{"formula": "Ni2Cu2N", "sg": "P4/mmm, #123", "xc": "PBEsol", "formation energy per atom [eV atom⁻¹]": 0.19}
{"formula": "AgAu2N", "sg": "P4/mmm, #123", "xc": "PBEsol", "polycrystalline shear modulus in the Voigt-Reuss-Hill approximation [GPa]": 26.19, "isotropic Young's modulus in the Voigt–Reuss–Hill (VRH) scheme [GPa]": 72.67, "elastic stiffness coefficient c11 [GPa]": 224.2, "elastic stiffness coefficient c12 [GPa]": 90.43, "elastic stiffness coefficient c13 [GPa]": 51.07, "elastic stiffness coefficient c33 [GPa]": 159.5}
{"formula": "InGa2AlO6", "sg": "R3, #146", "case": "-0.5% biaxial strain in the (0001) plane", "xc": "PBE", "out-of-plane strain ε⊥ for the (0001) orientation [%]": 0.359}
{"formula": "HfVO4", "sg": "P2_1/c, #14", "xc": "PBEsol", "volume [A^3/atom]": 11.0}